First-principles data

compound  symmetry  system  functional  remark  result
orthorhombic SrSnO3  Pnma  -  PBE  -  enthalpy of formation -2.22 eV/atom
ScGe2SbTe5  P3m1, #156  uniaxial ε_[1-100] = +1%, ε⊥ = 0  rev-vdW-DF2  -  theoretical band gap 0.39 eV
TaNbO5  I4mm  -  AM05  -  theoretical band gap 1.25 eV
CuAu-ordered Ga2PAs  -  -  PBE  without LO-TO splitting  top zone-centre optical mode 331 cm-1
TiHf3O8  P4/mmm, #123  -  optB86b-vdW+U  doubtful  mh* (harmonic average over directions) 0.666 m_0
ZrHfBa2O6  P4/mmm, #123  ε_biax = -1.6% in the (110) plane  PBEsol  -  lowest zone-center optical phonon frequency (negative if imaginary) 77.02 cm-1; relative permittivity εr (electronic contribution, averaged over directions) 4.837; mean long-wavelength refractive index 2.199
AuBSi  P63/mmc  on the lattice of AgBSi  RPBE  -  DOS near EF (about ±0.2 eV) 0.178 states/eV per atom
kesterite-type copper zinc silicon selenide  -  -  PBEsol  -  volume 20.7 Å³ per atom
phosphorus(III) oxide  -  isolated sheet  PBEsol+D3(BJ)  -  electron affinity 2.44 eV
Nb2HfCN2  P3m1, #156  ε_biax = -2% in the (11-20) plane  PET-OMat-S (machine-learned potential)  -  strain energy per atom 13.39 meV/atom; average in-plane stress (σxx + σyy)/2 (tensile > 0) -9.528 GPa
Li6BSi2  P-62m, #189  -  rSCAN  doubtful  DOS near EF (about ±0.2 eV) 0.260 states/eV per atom
Al2InP3  P3m1, #156  ε_biax = -2.4% in the (0001) plane  GW (G0W0@PBE)  -  theoretical min. direct gap 2.616 eV